C₆H₆AgNO₃S in P2₁/c, monoclinic; r2SCAN+rVV10; mean Bader charge (Ag) 0.68 e; mean Bader charge (C) 0.02 e; mean Bader charge (O) -1.39 e; mean Bader charge (N) -1.20 e; mean Bader charge (H) 0.21 e; mean Bader charge (S) 3.34 e
BaPb2AtF5 in P4/nmm; r2SCAN meta-GGA; mean Bader charge (Ba) 1.75 e; mean Bader charge (Pb) 1.45 e; mean Bader charge (At) -0.61 e; mean Bader charge (F) -0.81 e
CoPt3 in C2/m; r2SCAN meta-GGA; mean Bader charge (Co) 0.67 e; mean Bader charge (Pt) -0.22 e
Zr₅Co₆Zn in Immm, orthorhombic; r2SCAN meta-GGA; mean Bader charge (Zr) 1.40 e; mean Bader charge (Co) -1.15 e; mean Bader charge (Zn) -0.09 e
In₅Ga₆ in C2/m, monoclinic; r2SCAN meta-GGA; mean Bader charge (In) 0.20 e; mean Bader charge (Ga) -0.16 e
half-Heusler HoNiSb; r2SCAN meta-GGA; mean Bader charge (Ho) 1.53 e; mean Bader charge (Ni) -0.72 e; mean Bader charge (Sb) -0.80 e
Ga2Br2Cl in P-1; r2SCAN+rVV10; mean Bader charge (Ga) 0.83 e; mean Bader charge (Br) -0.53 e; mean Bader charge (Cl) -0.59 e
YHfAl₄ in F-43m, cubic; r2SCAN meta-GGA; mean Bader charge (Y) 1.39 e; mean Bader charge (Hf) 0.85 e; mean Bader charge (Al) -0.56 e
Ta₂Ni₉Ga in P4/mmm, tetragonal; r2SCAN meta-GGA; mean Bader charge (Ta) 1.36 e; mean Bader charge (Ni) -0.35 e; mean Bader charge (Ga) 0.38 e
ZrAgZnSn in Pmmm; r2SCAN meta-GGA; mean Bader charge (Zr) 1.35 e; mean Bader charge (Ag) -0.61 e; mean Bader charge (Zn) -0.21 e; mean Bader charge (Sn) -0.53 e
Cu₈Fe₂O₅(PO₄)₄ in C2/m, monoclinic; r2SCAN+U; mean Bader charge (Cu) 1.28 e; mean Bader charge (Fe) 1.99 e; mean Bader charge (P) 3.88 e; mean Bader charge (O) -1.42 e
Ta₂Ni₉Zn in P4/mmm, tetragonal; r2SCAN meta-GGA; mean Bader charge (Ta) 1.36 e; mean Bader charge (Ni) -0.34 e; mean Bader charge (Zn) 0.31 e
C₂H₇O₈PSr in P2₁/c, monoclinic; r2SCAN+rVV10; mean Bader charge (Sr) 1.72 e; mean Bader charge (H) 0.56 e; mean Bader charge (C) 0.84 e; mean Bader charge (P) 3.63 e; mean Bader charge (O) -1.37 e
K₃MnCl₆ in P2₁/c, monoclinic; r2SCAN+U+rVV10; mean Bader charge (K) 0.86 e; mean Bader charge (Mn) 1.63 e; mean Bader charge (Cl) -0.70 e
HfOSe in P2₁3, cubic; r2SCAN meta-GGA; mean Bader charge (Hf) 2.45 e; mean Bader charge (O) -1.34 e; mean Bader charge (Se) -1.10 e
CaBiCoO₅ in P2₁/c, monoclinic; r2SCAN+U; mean Bader charge (Ca) 1.64 e; mean Bader charge (Bi) 2.54 e; mean Bader charge (Co) 1.68 e; mean Bader charge (O) -1.17 e
CaNiSi₂ in R-3m, rhombohedral; r2SCAN meta-GGA; mean Bader charge (Ca) 1.36 e; mean Bader charge (Ni) -0.80 e; mean Bader charge (Si) -0.28 e
YRh4Sn3 in R-3m; r2SCAN meta-GGA; mean Bader charge (Y) 1.72 e; mean Bader charge (Rh) -0.83 e; mean Bader charge (Sn) 0.53 e
Sr3Pd3Sn in Cmcm; r2SCAN meta-GGA; mean Bader charge (Sr) 1.32 e; mean Bader charge (Pd) -1.15 e; mean Bader charge (Sn) -0.49 e
C18H12N4O4 in P-1; r2SCAN+rVV10; mean Bader charge (C) 0.53 e; mean Bader charge (H) 0.07 e; mean Bader charge (O) -1.20 e; mean Bader charge (N) -1.39 e
Ca₇SnGe₂N₂ in Cmmm, orthorhombic; r2SCAN meta-GGA; mean Bader charge (Ca) 1.35 e; mean Bader charge (Sn) -2.46 e; mean Bader charge (Ge) -1.44 e; mean Bader charge (N) -2.05 e
SrHfPt₂ in P4/mmm, tetragonal; r2SCAN meta-GGA; mean Bader charge (Sr) 1.31 e; mean Bader charge (Hf) 1.90 e; mean Bader charge (Pt) -1.60 e
Sc₂CuZn₅ in Cmcm, orthorhombic; r2SCAN meta-GGA; mean Bader charge (Sc) 1.57 e; mean Bader charge (Cu) -0.96 e; mean Bader charge (Zn) -0.44 e
LiCaCeCl₆ in P-31c, trigonal; r2SCAN+U; mean Bader charge (Li) 0.92 e; mean Bader charge (Ca) 1.63 e; mean Bader charge (Ce) 2.12 e; mean Bader charge (Cl) -0.78 e
CaPtCuSi₂ in I-4m2, tetragonal; r2SCAN meta-GGA; mean Bader charge (Ca) 1.41 e; mean Bader charge (Pt) -1.61 e; mean Bader charge (Cu) -0.12 e; mean Bader charge (Si) 0.16 e
Ca₂RhPd₃Sn₄ in P-4m2, tetragonal; r2SCAN meta-GGA; mean Bader charge (Ca) 1.45 e; mean Bader charge (Rh) -0.77 e; mean Bader charge (Pd) -0.94 e; mean Bader charge (Sn) 0.17 e
Sc3ZrMn8 in P1; r2SCAN meta-GGA; mean Bader charge (Sc) 1.43 e; mean Bader charge (Zr) 1.13 e; mean Bader charge (Mn) -0.68 e
Y₃NiGa₁₀ in Pmmm, orthorhombic; r2SCAN meta-GGA; mean Bader charge (Y) 1.64 e; mean Bader charge (Ni) -0.61 e; mean Bader charge (Ga) -0.43 e
Pd₄Au₃In in I4/mmm, tetragonal; r2SCAN meta-GGA; mean Bader charge (Pd) -0.08 e; mean Bader charge (Au) -0.19 e; mean Bader charge (In) 0.90 e
HfIrPdZn in F-43m, cubic; r2SCAN meta-GGA; mean Bader charge (Hf) 1.82 e; mean Bader charge (Ir) -1.48 e; mean Bader charge (Pd) -0.72 e; mean Bader charge (Zn) 0.38 e
Li₂MgGeBr₆ in R3, rhombohedral; r2SCAN+rVV10; mean Bader charge (Li) 0.91 e; mean Bader charge (Mg) 1.71 e; mean Bader charge (Ge) 1.03 e; mean Bader charge (Br) -0.76 e
K₃Mn₂O₈ in R-3m, rhombohedral; r2SCAN+U; mean Bader charge (K) 0.89 e; mean Bader charge (Mn) 2.04 e; mean Bader charge (O) -0.84 e